First-principles data

bare TiN(100), C atom (in C9H24N3Zr; bonded to 2 H, N and C; C-N 1.45 Å, C-C 1.53 Å; one of 2 alike) of the adsorbed product of the step Zr(NEtMe)4 → Zr(NEtMe)3* + NEtMe*, coverage 0.86 per nm² | r²SCAN+rVV10 (remark: the product may have lower forms) | C-H bond distance 1.10 Å | height above the topmost non-hydrogen atom of the adsorbate-free surface 3.4 Å
bare Cu(111) slab, C atom (in a molecule with no bond to the surface; bonded to H and 2 C; one of 6 alike) of intact adsorbed benzene, at a coverage of 1.14/nm² | r²SCAN+rVV10 | C-H bond distance 1.08 Å | r(C-C) 1.40 Å | height above the topmost non-hydrogen atom of the adsorbate-free surface 2.7 Å
hydroxylated monoclinic HfO2(-111), with 2.3 terminal OH and 2.3 bridging OH per nm², C atom (in C16H41HfN4; bonded to 2 H, N and C; C-N 1.47 Å, C-C 1.52 Å; one of 5 alike) of reacted Hf(NEt2)4 (turned into C16H41HfN4 (with H from the slab, on O)), coverage 0.57 per nm² | r²SCAN+rVV10 (remark: other products may be lower) | C-H bond distance 1.10 Å | height above the topmost non-hydrogen atom of the adsorbate-free surface 4.0 Å
α-cristobalite SiO2(101) with 4.9 single silanols per nm², C atom (in C9H21O3Ti; bonded to 3 H and C; one of 6 alike) of the adsorbed product of the step O-SiMe3* + Ti(OiPr)4 → O-Ti(OiPr)3* + SiMe3(OiPr) (earlier: SiMe3(NMe2) binds at O-H and loses NMe2 as HNMe2), coverage 0.61 per nm² | r²SCAN+rVV10 (remark: the product may have lower forms) | C-H bond distance 1.09 Å | r(C-C) 1.52 Å | height above the topmost non-hydrogen atom of the adsorbate-free surface 1.7 Å
bare Co(0001) slab, C atom (bonded to 3 H and Al) of intact adsorbed AlMe2Cl, at a coverage of 1.19/nm² | r²SCAN+rVV10 (remark: partly dissociated, with a bond stretched by over 18%; at best metastable, as a reacted form is lower) | C-H bond distance 1.09 Å | C-Al bond distance 1.94 Å | height above the topmost non-hydrogen atom of the adsorbate-free surface 3.8 Å
fluorinated wurtzite ZnO(10-10) with 11.9 F per nm², C atom (in C3H9Si; bonded to 3 H and Si; one of 3 alike) of reacted SiMe3Cl (split into C3H9Si (on F) and Cl (on Zn)), at a coverage of 0.75/nm² | r²SCAN+rVV10 (remark: the surface is metastable, as it has a lower form; other products may be lower) | C-H bond distance 1.09 Å | C-Si bond distance 1.85 Å | height above the topmost non-hydrogen atom of the adsorbate-free surface 2.4 Å
bare NiSi(010), in the setting Pnma, whose b is the shortest axis, C atom (bonded to 3 H and C; one of 3 alike) of intact adsorbed tBuOH, coverage 0.89 per nm² | r²SCAN+rVV10 (remark: the thin slab distorts; the surface is metastable, as it has a lower form) | C-H bond distance 1.09 Å | r(C-C) 1.51 Å | height above the topmost non-hydrogen atom of the adsorbate-free surface 3.2 Å
clean Ge(100)-p(2×2) surface with asymmetric dimers, C atom (bonded to H and 2 C; one of 4 alike) of intact adsorbed benzotriazole, at a coverage of 0.78/nm² | r²SCAN+rVV10 | C-H bond distance 1.08 Å | smallest bonded C–C distance 1.38 Å | longest C-C bond distance 1.40 Å | height above the topmost non-hydrogen atom of the adsorbate-free surface 2.8 Å
bare Pd(111), C atom (in CH3Ga; bonded to 3 H and Ga) of reacted GaMe3 (split into CH3Ga (on Pd) and 2 × CH3 (on Pd)), coverage 0.95 per nm² | r²SCAN+rVV10 (remark: other products may be lower) | C-H bond distance 1.09 Å | C-Ga bond distance 1.95 Å | height above the topmost non-hydrogen atom of the adsorbate-free surface 3.8 Å
a-InGaZnO4 functionalized with OH at 6.9 groups/nm², C atom (bonded to 2 H, N and C; one of 4 alike) of intact adsorbed Hf(NEtMe)4, at a coverage of 0.43/nm² | r²SCAN+rVV10 (remark: one small patch, and a learned potential made the glass; the surface is metastable, as it has a lower form; at best metastable, as a reacted form is lower) | C-H bond distance 1.10 Å | C-N bond distance 1.48 Å | r(C-C) 1.52 Å | height above the topmost non-hydrogen atom of the adsorbate-free surface 1.7 Å
a-Al2O3 functionalized with OH at 7.2 groups/nm², C atom (bonded to 2 H, N and C; one of 4 alike) of intact adsorbed SiH2(NEt2)2, at a coverage of 0.45/nm² | r²SCAN+rVV10 (remark: one small patch, and a learned potential made the glass; the surface is metastable, as it has a lower form) | C-H bond distance 1.09 Å | C-N bond distance 1.51 Å | r(C-C) 1.52 Å | height above the topmost non-hydrogen atom of the adsorbate-free surface 1.1 Å